compound, space group, method, result
Ba2PdCu3Sb4, P-4m2, DFT (r2SCAN), resistivity times mean free path along worst axis 45.6 ×10⁻¹⁶ Ω m²
Sr5Zn2Sn5, C2/m, DFT (r2SCAN), resistivity times mean free path along worst axis 610 ×10⁻¹⁶ Ω m²
Ca2La3Ni2, C2/m, DFT (r2SCAN), resistivity times mean free path along worst axis 54.6 ×10⁻¹⁶ Ω m²
Ca2Zn2Ge, C2/m, DFT (r2SCAN), resistivity times mean free path along worst axis 40.9 ×10⁻¹⁶ Ω m²
AgZn2MnSe4, I-42m, DFT (r2SCAN), resistivity times mean free path along worst axis 60.7 ×10⁻¹⁶ Ω m²; spin polarisation of current 100 %
LaTi2Zn9, R-3m, DFT (r2SCAN), resistivity times mean free path along worst axis 44.0 ×10⁻¹⁶ Ω m²
SrSbS3, Pnma, DFT (r2SCAN), resistivity times mean free path along worst axis 107 ×10⁻¹⁶ Ω m²
MnFeRhGa, P-4m2, DFT (r2SCAN), resistivity times mean free path along worst axis 31.7 ×10⁻¹⁶ Ω m²; spin polarisation of current 30 %